Calculated properties

B3LYP predicts that wurtz-stannite ZnCu2SiS4 has a calculated minimum vertical band gap of 3.022 eV. Measurements on it find a smallest direct gap of 3.39 eV (wurtz-stannite, single crystal, E perpendicular to c, extrapolated to 0 K, piezoreflectance).